Formula & Case & Method & Remark & E$_{a}$ (from the adsorbed state) [eV] & Transition state energy E$_{TS}$ referenced to the non-interacting reactants [eV] & Barrier for the reverse step from an intermediate [eV] & Overall barrier for reaction and desorption, taken as the largest uphill energy difference from any earlier to any later state [eV] \\
\hline
α-cristobalite SiO2(101) with 4.9 single silanols per nm² & reaction O-WF5* + MeNH2 → O-WF4(NHMe)* + HF (co-reactant's ligand exchange; following O-H* + WF6 → O-WF5* + HF; the grafted W is bonded to one O of the surface), 1.63 nm² cell & rev-vdW-DF2//r2SCAN+rVV10 & r2SCAN+rVV10 missed its lab check on barriers; a higher saddle may lie on the way & 0.94 & 0.01 & 0.88 & 0.94 \\